Computed values

[DFT (r2SCAN)] Ca5CuO6 [C2/m]: effective mass mn* for electrons 6° away from the a axis = 31 m_e
[DFT (r2SCAN)] orthorhombic Li8 Sb2 Se1 [Immm, no. 71]: theoretical band gap = 1.1 eV
[DFT (r2SCAN)] monoclinic Ce1 K2 Na2 O4 [C2/m, no. 12]: mh* (9° from c*) = 3.6 m_e, b-axis hole effective mass = 35 m_e
[r2SCAN+rVV10] monoclinic Cu1 Mn1 P2 S6 [C2, no. 5]: total magnetic moment per atom = 0.0 μB/atom
[DFT (r2SCAN)] Sm-type Y: number of 4d electrons per yttrium atom in filled states = 2.0, barycentre of the filled part of the Y 4d band referenced to the Fermi energy = -0.98 eV
[DFT (r2SCAN)] orthorhombic Au3 Fe2 Pd3 [Pmmm, no. 47]: formation energy per atom = -0.1 eV/atom
[DFT (r2SCAN)] monoclinic Ca2 O8 Rh3 [C2/m, no. 12]: elastic modulus c46 = 1.5 GPa
[r2SCAN+U] monoclinic Cu1 F5 Tl1 [C2/c, no. 15]: mean Bader charge on thallium atoms = 1.96 e, mean Bader charge on copper atoms = 1.50 e, mean Bader charge on fluorine atoms = -0.69 e